Molybdenum substituting for tungsten (MoW) in tetragonal tungsten disilicide (-0.5% biaxial strain in the (001) plane, 1/9 doping) was studied in PBEsol, where its cell length a equals 3.188 angstrom, its c lattice constant equals 7.832 angstrom, its average distance from the impurity site to the 10 nearest atoms equals 2.602 angstrom and its volumetric strain based on volume per atom equals -0.006 %. A neutral iodine vacancy defect (VI) in SbI₃ (antimony triiodide) (space group P-31m) (supercell of 24 atoms) was studied in revPBE+D3(BJ), where its net spin magnetization integrated over the cell equals 0.998 μB and its largest on-site spin moment equals 0.333 μB. Niobium substituting for tungsten (NbW) in SrWO₄ (strontium tungstate) (space group C2/c) (1 out of 4) was studied in PBEsol, where its cell length a equals 7.669 angstrom, its unit-cell parameter b equals 11.73 angstrom, its c lattice constant equals 5.423 angstrom, its average distance from the impurity site to the 4 nearest atoms equals 1.860 angstrom and its volumetric strain based on volume per atom equals -0.308 %. Within LAK, BiSbSnTe₄ (space group R3m) is found to have a calculated direct band gap of 0.427 eV. Within PBE+D3(BJ), a sheet of Bi2SeTe2 (space group R3m) (2 layers) (remark: doubtful) is found to have an ionisation energy of 5.60 eV. A neutral palladium vacancy defect (VPd) in Ni₂Pd (space group P-3m1) (supercell of 27 atoms) was studied in PBEsol, where its average DOS within approximately ±0.4 eV of the Fermi level equals 1.532 states/eV per atom, its spin polarization near EF equals -61.65 %, its net spin magnetization integrated over the cell equals 14.99 μB and its largest on-site spin moment equals 0.784 μB. LiAg3 (space group Fm-3m) was studied in WC, where its average DOS within approximately ±0.4 eV of the Fermi level equals 0.284 states/eV per atom. Within LDA, the (11-20) surface plane of As₄Ga₃In₂Sb (space group R3m) (film 6.3 angstroms in thickness) is found to have an ionisation energy of 5.03 eV. The (10-10) surface of L11 CoPt (space group R-3m) (3.9 Å film) was studied in PBE, where its specific surface energy equals 1.86 J/m^2. The (110) surface plane of CoMnSn₂ (space group Fm-3m) (film 4.4 angstroms in thickness) was studied in PBEsol (remark: not the ground state), where its mean NN distance equals 2.705 angstrom, its vertical distance between the film's topmost and bottommost nuclei equals 2.809 angstrom and its minimum distance between any two atoms equals 2.681 angstrom. Within PBEsol, the (010) surface plane of CdO₂Zn (space group Cm) (film 8.5 angstroms in thickness) is found to have a specific surface energy of 0.86 J/m^2. LiNbO₃ (lithium niobate) (space group C2/m) was studied in PBE, where its calculated width of the largest electronic gap close to EF equals 3.692 eV and its calculated occupied-unoccupied gap equals 3.692 eV. In the lab, LiNbO3 (trigonal, R3c) shows a band gap of 4.2 eV (single crystal). Within RPBE, the (110) surface of PdNiAu2 (space group P4/mmm) (6.2 Å film) (remark: doubtful: it includes the strain energy of another functional's geometry) is found to have a specific surface energy of 1.26 J/m^2. The (11-20) surface of AlB2-type YB2 (space group P6/mmm) (11.5 Å film) was studied in r2SCAN, where its work function φ equals 2.94 eV. Within PET-OMAD-S (machine-learned potential), phosphorus substituting for arsenic (PAs) in a sheet of AsBrW (at an equibiaxial in-plane strain of +2%, 1 of every 12 replaced) is found to have a ΔE_sub of -0.29 eV. The (110) surface plane of AlCo₂Fe (space group P4/mmm) (film 4.0 angstroms in thickness) was studied in PBEsol, where its work function φ equals 4.59 eV. N substituting for O (next to 1 Ti and 2 Zr) in ZrTiO4 (space group Pmc21) (1 in 16) was studied in PBEsol, where its net spin magnetization integrated over the cell equals 1 μB and its largest on-site spin moment equals 0.495 μB. Antimony substituting for sulfur (SbS) (next to 2 Cd and 2 Zn) in Cd₂SSeTeZn (space group Pmm2) (1 out of 4) was studied in PBEsol (remark: doubtful: the moment doesn't fit the electron count, so bands are partly filled on this k-mesh), where its net spin magnetization integrated over the cell equals 0.723 μB and its largest on-site spin moment equals 0.314 μB. The (100) surface of RbZrFeAs2 (space group I-4m2) (8.4 Å film) was studied in MACE-MPA-0 (machine-learned potential), where its specific surface energy equals 0.71 J/m^2. Within PBE+D3(BJ), a sheet of BiSbTe3 (space group Cm) (2 layers) is found to have an energy of cleavage of 0.45 J/m^2. Within PBEsol, Al₃As₄In (space group Cm) is found to have an E_f of -0.37 eV/atom. Within PBE, BrClK₂ (space group R-3m) is found to have a mean atomic volume of 35.3 Å³/atom. Within LDA, phosphorus substituting for selenium (PSe) in PdSeTe (space group P3m1) (P doping level: 11.1%) is found to have an average DOS within approximately ±0.4 eV of the Fermi level of 0.431 states/eV per atom. Within PBEsol, the (110) surface plane of cubic diamond (carbon) (H-terminated 3.8 Å slab) is found to have a surface energy referenced to the bulk and molecular H₂ of -0.787 J/m^2. The (11-20) surface plane of AlBi₂Ga (space group P3m1) (film 4.5 angstroms in thickness) was studied in r2SCAN, where its specific surface energy equals 0.35 J/m^2. Within PBE, HfTi2SnO8 (space group Imm2) is found to have a calculated energy band gap of 1.83 eV. Gold substituting for platinum (AuPt) in Ir₇Pt (space group P-1) (1 out of 4) was studied in SevenNet-l3i5 (machine-learned potential), where its ΔE_sub equals 0.92 eV. Within PBEsol, zinc substituting for silver (ZnAg) (site 2 of 2) in Ag₃In (space group Cmmm) (+0.5% biaxial strain in the (110) plane, 1/24 doping) is found to have an average DOS within approximately ±0.4 eV of the Fermi level of 0.293 states/eV per atom. A 2D sheet of CrSeTe (space group P3m1) (3 monolayers) was studied in vdW-DF-cx, where its average DOS within approximately ±0.2 eV of the Fermi level equals 0.516 states/eV per atom, its spin polarization near EF equals 61.13 % and its largest on-site spin moment equals 2.614 μB. β-Si3N4 (space group P63/m) was studied in PBEsol, where its cell length a equals 7.627 angstrom, its c lattice constant equals 2.911 angstrom, its ρ_calc equals 3.177 g/cm3, its mean NN distance equals 1.737 angstrom and its minimum distance between any two atoms equals 1.734 angstrom. Measurements on it find a = 7.595 Å (β) and a density of 3.2 g/cm³ (ceramic, hot-pressed, >95% Si3N4). Cr₆GeHg (space group Pm-3) was studied in PET-OMat-S (machine-learned potential), where its mean atomic volume equals 13.0 Å³/atom. The (10-10) surface plane of Ti₂Zr (space group P6/mmm) (film 8.1 angstroms in thickness) was studied in WC, where its average DOS within approximately ±0.2 eV of the Fermi level equals 1.710 states/eV per atom.